Compound; Case; Functional; Remark; Shortest Ti-Ti distance in the cluster [angstrom]; Distance to the nearest surface O atom [angstrom]; Cluster net charge from Bader analysis [e]; μ_spin(cluster), Hirshfeld [Bohr magnetons]; Adhesion energy from a single-point free-cluster reference at the supported geometry (positive if bound) [eV]
Ti_5 on clean rutile TiO2(110); most stable three-dimensional or standing geometry; r2SCAN+rVV10; depends on the slab's thickness; 2.60; 1.82; 4.62; 2.3; 16.47